First-principles data

Calculations on K2Ni(C4O2S2)2·2H2O (P21/c) with HSE06 yield a calculated electronic band gap of 2.64 eV. With HSE06, we obtain for K2Fe3(P2O7)2·2H2O (P21/c) a calculated electronic band gap of 3.88 eV. Calculations on MgHgTe2 (C2/c) with HSE06 yield a calculated electronic band gap of 1.92 eV. With HSE06, we obtain for AgBrCl (Cm) a calculated electronic band gap of 0.89 eV.